DFT results

| compound | space group | system | method | result |
|---|---|---|---|---|
| monoclinic Si₄C | C2/m | external pressure of 6 GPa | DFT (PBEsol) | longest C–X distance (X = first-shell neighbor) 1.932 angstrom; volume change -5.040 % |
| orthorhombic Nb₂CN | Imm2 | +1.5% (001) biaxial strain | DFT (PBE) | longest C–X distance (X = first-shell neighbor) 2.280 angstrom; strain along the (001) plane normal -0.859 % |